formula, space group, functional, result
TlSbF4, P2_1/c, r2SCAN, static ε_r 17.9
potassium fluoride, Pm-3m, r2SCAN, √⟨u²⟩ per Cartesian component for K at 298 K 0.130 Å; √⟨u²⟩ per Cartesian component for F at 298 K 0.128 Å